Calculated properties

Within PET-MAD-S 1.6 (machine-learned potential), AgSn<sub>5</sub>Sb<sub>4</sub> [I4/mmm, #139] is found to have a lowest optical phonon at the zone centre (negative if imaginary) of 14.91 cm⁻¹.
CaCuPtGe<sub>2</sub> [I-4m2, #119] was studied in HISS, where its density of states within about 0.4 eV of the Fermi level equals 0.347 states/eV per atom.